* MgHgTe2 in I-42d, (110) surface, 11.4 Å film: r²SCAN+D3(BJ) ionization energy 5.6 eV
* In2ZrCl6 in C2/m, (001) surface, 11.5 Å film: PBEsol ionization energy 6.7 eV
* Sr2CN2F2 in P-3m1, (11-20) surface, 10.0 Å film: HSE06 ionization energy 4.6 eV
* In2AgNaTe4 in I-42m, (100) surface, 12.8 Å thick film: r²SCAN ionization energy 5.0 eV
* Sn5S6 in C2/m, (010) surface, 16.9 Å thick film: r²SCAN+rVV10 ionization energy 5.0 eV
* HfSeH2 in R-3m, 2D sheet, 1L nanosheet: PBEsol ionization energy 5.4 eV
* Li3NbO4 in Pmn21, (110) surface, 8.5 Å film: mBEEF ionization energy 6.9 eV
* InP, (110) thin film, approximately 10 Å thick: rMS-RPBEl ionization energy 5.1 eV
* Tl2Pd3Se4 in Fmmm, (110) surface, 10.8 Å film: PBEsol ionization energy 5.0 eV
* NaLi2CrO4 in I-42m, (100) surface, 5.0 Å film: HISS (remark: doubtful: this k-mesh is coarse for a metal) ionization energy 6.9 eV
* ordered In2SSe1.5Te0.5, neutral antisite Te on the S sublattice (Te_S) (site 1 of 2) in a sheet, calculated in a cell of 20 atoms: HLE16 (remark: doubtful) ionization energy 7.2 eV
* AsP3 in Cm, sheet, 2 layers: MVS (remark: doubtful) ionization energy 6.1 eV